First-principles data

K2 O7 Zn6 [Pnnm, orthorhombic], no spin
functional: r²SCAN
crystallographic density Dx: 4.96 g/cm3
cohesive energy per atom: 3.63 eV/atom

Ge3 Si1 Ti4 [P2_1/m, monoclinic]
functional: r²SCAN
phonon-limited resistivity at 300 K along the most conductive direction (r2SCAN): 29.81 micro-ohm cm

Co4 La11 Mg9 [Cmmm, orthorhombic]
functional: r²SCAN
calculated energy gap: 0.00 eV

La2MgGeO6 [R-3]
functional: HSE06
HSE06 lattice thermal conductivity in the a direction at 300 K from the phonon BTE: 2.16 W/m·K
lattice thermal conductivity κb at 300 K from HSE06 BTE calculations: 2.16 W/m·K
lattice part of the thermal conductivity parallel to c at 300 K (Boltzmann transport theory, HSE06 hybrid DFT): 2.99 W/m·K
phonon mean free path at 50% cumulative lattice thermal conductivity at 300 K (BTE, HSE06): 2.7 nm
average isotopically pure lattice thermal conductivity at 300 K (BTE, HSE06): 2.47 W/m·K
proportion of heat-carrying phonon scattering due to 4-phonon interactions at 300 K (Peierls-Boltzmann equation, HSE06 hybrid functional): 20.4 %

As1 Cu3 S1 Se3 [Cm, monoclinic]
functional: r²SCAN, Reuss's bound at 300 K
r2SCAN-calculated K_Reuss at 300 K: 66.7 GPa

Ga3 Y1 Zr1 [Immm, orthorhombic]
functional: r²SCAN
highest Γ-point phonon frequency without LO–TO splitting: 241 1/cm
wavenumber of the softest optical phonon: 69 1/cm
in-phase vibration frequency of Y and its periodic replicas: 134.6 1/cm

Ca2Zn5Ge [P21/m]
functional: r²SCAN
r2SCAN resistivity of a square wire of width 8 nm at 300 K: 31.7 micro-ohm cm

B2 Ti2 Zn1 [Cmmm, orthorhombic]
functional: r²SCAN
bulk modulus B: 177 GPa

Ge1 Ti2 [P-62m, hexagonal]
functional: r²SCAN, from the optical spectrum
intraband plasma frequency: 2.67 eV

In1 Mg1 Y1(30-31) [P-62m, hexagonal]
functional: r²SCAN
surface energy per unit area: 1.20 J/m2

Ag2Au2In [C2/c]
functional: r²SCAN
shear modulus: 22 GPa
modulus of elasticity in tension: 62 GPa

Ba2 Cr1 Nb1 O6(11-20) [P6_3/mmc, hexagonal]
functional: r²SCAN+U
surface energy per unit area: 1.24 J/m2

Cu5 La5 Ni2(30-1) [C2/m, monoclinic], no spin
functional: r²SCAN
surface energy per unit area: 0.91 J/m2

Pt5ZnP [P4/mmm], (113) surface
functional: r²SCAN
surface energy per unit area: 1.60 J/m2

Ca1 Ge1 Se2 [Pm, monoclinic]
functional: PBEsol, at 300 K with vibrations
atomic volume at 300 K with phonon contributions (PBEsol): 24.50 Å3/atom

HfNbC2 [R-3m]
functional: the Boltzmann equation for a metal (on r²SCAN's electron-phonon coupling, with PBEsol's spin-orbit correction)
electron mean free path λ at 300 K (r2SCAN, with any SOC correction): 5.1 nm
ρph(300 K) from r2SCAN with any SOC correction: 21.56 micro-ohm cm
r2SCAN resistivity of a square wire of width 8 nm at 300 K, including any spin-orbit correction: 34.6 micro-ohm cm
electron momentum relaxation time at 300 K (Drude model): 6.67 fs
ρ_max/ρ_min over directions (r2SCAN, SOC-corrected where applicable): 1.14
r2SCAN electron-phonon resistivity at 300 K in the lowest-resistivity direction, including any SOC correction: 19.77 micro-ohm cm

ZrNb3C4 [R-3m], wavelength: 633, thickness: 10
functional: r²SCAN, from the optical spectrum
intraband plasma frequency: 5.58 eV

Br1 Cl1 Fe1 [Cmc2_1, orthorhombic]
functional: r²SCAN+U+rVV10
calculated energy gap: 2.60 eV

Cd1 Ga1 S1 Sb1 [R3m, rhombohedral]
functional: HSE06+D3
calculated minimum direct band gap: 0.97 eV
crystallographic density Dx: 5.34 g/cm3
E_hull (compound itself excluded from the hull): 14 meV/atom

sulvanite-type Cu3VTe4 [P-43m, cubic]
functional: AMSET without the carriers' screening of phonons (r²SCAN's bands fitted to HSE06's, with spin-orbit coupling)
relative contribution of polar optical phonons to electron scattering in the pure crystal at 600 K: 92 %
AMSET peak σS² along the most favourable axis divided by σS² along the least favourable axis at equal n-type doping and 600 K: 1.0
AMSET-calculated best-axis power factor (PF) at 600 K, maximized over electron concentration: 55.4 μW/(cm K²)
σ (AMSET, ne = 10¹⁹ cm⁻³, T = 600 K): 37 S/cm
AMSET-calculated mobility at 600 K for an electron concentration of 10¹⁹ cm⁻³: 23 cm²/Vs

Bi3 S6 Y1 [P2_1/m, monoclinic]
functional: AMSET without the carriers' screening of phonons (r²SCAN's bands fitted to HSE06's, with spin-orbit coupling)
relative contribution of polar optical phonons to electron scattering in the pure crystal at 900 K: 87 %
AMSET peak σS² along the most favourable axis divided by σS² along the least favourable axis at equal n-type doping and 900 K: 11.9
AMSET-calculated best-axis power factor (PF) at 900 K, maximized over electron concentration: 4.0 μW/(cm K²)
σ (AMSET, ne = 10¹⁹ cm⁻³, T = 900 K): 4 S/cm
AMSET-calculated mobility at 900 K for an electron concentration of 10¹⁹ cm⁻³: 2 cm²/Vs

Zn2Si2AsP3 [C2]
functional: HSE06
calculated energy gap: 1.90 eV

K1 Nd1 Te2 [R-3m, rhombohedral]
functional: r²SCAN+rVV10
bulk modulus B: 30 GPa

Fe4 Nb4 Si7 [I4/mmm, tetragonal]
functional: r²SCAN
crystallographic density Dx: 6.63 g/cm3
E_hull (compound itself excluded from the hull): -25 meV/atom
cohesive energy per atom: 5.67 eV/atom
density of states at the Fermi level: 0.50 per eV per atom

Hg1 Sb4 Sn2 Zn1(100) [I-4, tetragonal]
functional: r²SCAN+rVV10
surface energy per unit area: 0.52 J/m2

O3 Ra1 Sr2 [P-3m1, trigonal]
functional: r²SCAN
lattice contribution to the thermal conductivity at 300 K, maximized over direction (Boltzmann equation, r2SCAN functional): 2.93 W/m·K

Ir3 Ni1 [I4/mmm, tetragonal]
functional: r²SCAN+rVV10
formation enthalpy: 0.01 eV/atom

Ba1 Cu1 O4 [P-1, triclinic]
functional: r²SCAN+U
net spin moment: 0.00 μ_B/atom

InAl3As4 [P-43m], (210) surface
functional: r²SCAN
surface energy per unit area: 0.98 J/m2

CaMgGeO4 [Pnma]
functional: HSE06
calculated minimum direct band gap: 5.59 eV
bandgap calculated with spin–orbit coupling (SOC): 5.58 eV
crystallographic density Dx: 3.71 g/cm3
E_hull (compound itself excluded from the hull): -6 meV/atom

F7 K1 Sn1 Zr1 [Pmna, orthorhombic], gap: G0W0, wavelength: 589, thickness: 500
functional: r²SCAN with independent particles and G0W0's gap
spread in the absorption edge across light polarizations: 0.04 eV
α(589 nm): 0.00 per μm
photovoltaic efficiency limit for an absorber thickness of 500 nm: 0.0 %
electronic contribution to the relative permittivity at the independent-particle level: 2.36
Abbe's number: 65.3

Al2 N1 Zr3 [P4_132, cubic], no spin
functional: r²SCAN
shear modulus: 90.3 GPa
modulus of elasticity in tension: 225 GPa